{"formula": "tetragonal CsAgI₂", "sg": "I4/mcm", "case": "(101) surface plane", "xc": "r2SCAN", "E_surf [J/m²]": 0.1}
{"formula": "hexagonal barium aluminate (BaAl₂O₄)", "sg": "P6₃22", "case": "(10-10) surface plane", "xc": "r2SCAN", "E_surf [J/m²]": 1.4}
{"formula": "PrTh3", "sg": "Pm-3m", "case": "(110) surface", "xc": "r2SCAN", "E_surf [J/m²]": 1.1}
{"formula": "tetragonal Ba₄Ti₃TaO₁₂", "sg": "P4/mmm", "case": "(100) surface plane", "xc": "r2SCAN", "E_surf [J/m²]": 1.2}
{"formula": "MnFe2B", "sg": "Pnma", "case": "(110) surface", "xc": "PBEsol", "E_surf [J/m²]": 3.2}
{"formula": "K3BaNb2Mo2O12", "sg": "Fdd2", "case": "(100) surface", "xc": "PBEsol", "E_surf [J/m²]": 1.0}
{"formula": "orthorhombic Mn₄Ni₃Al", "sg": "Imm2", "case": "(101) surface plane", "xc": "r2SCAN", "E_surf [J/m²]": 2.0}
{"formula": "tetragonal Sc₃Zr₂Co₄Pd₆Al₅", "sg": "I-4m2", "case": "(112) surface plane", "xc": "r2SCAN", "E_surf [J/m²]": 2.0}
{"formula": "hexagonal NaRaP", "sg": "P6₃/mmc", "case": "(0001) surface plane", "xc": "r2SCAN", "E_surf [J/m²]": 0.5}
{"formula": "tetragonal ZrNbFe₂Co₂AlSn", "sg": "P-4m2", "case": "(111) surface plane", "xc": "r2SCAN+rVV10", "E_surf [J/m²]": 2.4}
{"formula": "KTlBiF6", "sg": "P3", "case": "(11-20) surface", "xc": "r2SCAN", "E_surf [J/m²]": 0.3}
{"formula": "tetragonal Co₅Al₄Si", "sg": "P4/mmm", "case": "(105) surface plane", "xc": "r2SCAN", "E_surf [J/m²]": 2.2}
{"formula": "orthorhombic aluminum thiophosphate (AlPS₄)", "sg": "I222", "case": "(011) surface plane", "xc": "r2SCAN+rVV10", "E_surf [J/m²]": 0.1}
{"formula": "cubic MgCu", "sg": "Pm-3m", "case": "(211) surface plane", "xc": "r2SCAN", "remark": "perhaps lowered by a distortion", "E_surf [J/m²]": 1.2}
{"formula": "tetragonal CsPt₂Al", "sg": "I-42d", "case": "(112) surface plane", "xc": "r2SCAN", "remark": "perhaps lowered by a distortion", "E_surf [J/m²]": 0.1}
{"formula": "LaNiO3", "sg": "R-3c", "case": "(01-12) surface", "xc": "r2SCAN", "E_surf [J/m²]": 1.7}
{"formula": "trigonal Mo₂Re₂H₃", "sg": "P3m1", "case": "(0001) surface plane", "xc": "r2SCAN", "E_surf [J/m²]": 0.7}
{"formula": "tetragonal MnFe₂PtB₂", "sg": "I4₁md", "case": "(114) surface plane", "xc": "r2SCAN", "E_surf [J/m²]": 2.0}
{"formula": "Ti2CrCoAs2", "sg": "P21/m", "case": "(101) surface", "xc": "r2SCAN+rVV10", "E_surf [J/m²]": 2.0}
{"formula": "rhombohedral Mn₂Cu₃Ga", "sg": "R-3m", "case": "(12-32) surface plane", "xc": "r2SCAN", "E_surf [J/m²]": 1.8}
{"formula": "tetragonal NaCo₉Si₄", "sg": "I4/mcm", "case": "(100) surface plane", "xc": "r2SCAN", "E_surf [J/m²]": 2.0}
{"formula": "rhombohedral Ge₄TeSe₃", "sg": "R3m", "case": "(10-11) surface plane", "xc": "r2SCAN+rVV10", "remark": "may be polar", "E_surf [J/m²]": 0.3}
{"formula": "rhombohedral BeSiO₃", "sg": "R-3", "case": "(0001) surface plane", "xc": "r2SCAN", "E_surf [J/m²]": 0.2}
{"formula": "orthorhombic ferric oxide (Fe₂O₃)", "sg": "Cmc2₁", "case": "(110) surface plane", "xc": "r2SCAN+U", "E_surf [J/m²]": 0.8, "experiment": "Fe2O3 (R-3c): mean surface energy = 1.35 J/m² (300 K)"}
{"formula": "cubic RbRa₄B₃N₆", "sg": "Im-3m", "case": "(100) surface plane", "xc": "r2SCAN", "remark": "may be polar", "E_surf [J/m²]": 1.2}
{"formula": "413 MAX phase AlTi₄N₃", "case": "(10-12) surface plane", "xc": "r2SCAN", "E_surf [J/m²]": 2.2}
{"formula": "cubic MnCoAs", "sg": "F-43m", "case": "(111) surface plane", "xc": "r2SCAN", "E_surf [J/m²]": 1.5}
{"formula": "trigonal gallium vanadate (GaVO₄)", "sg": "P3₁21", "case": "(01-12) surface plane", "xc": "r2SCAN", "E_surf [J/m²]": 0.7}
{"formula": "Co2CuGa4", "sg": "P4/mmm", "case": "(110) surface", "xc": "r2SCAN", "E_surf [J/m²]": 1.3}
{"formula": "tetragonal niobium monoboride (NbB)", "sg": "I4₁/amd", "case": "(116) surface plane", "xc": "r2SCAN", "E_surf [J/m²]": 3.3}
{"formula": "triclinic Ni₂Pd₁₃", "sg": "P-1", "case": "(031) surface plane", "xc": "r2SCAN", "E_surf [J/m²]": 1.5}
{"formula": "cubic CsK₂P", "sg": "Fm-3m", "case": "(331) surface plane", "xc": "r2SCAN", "remark": "perhaps lowered by a distortion", "E_surf [J/m²]": 0.2}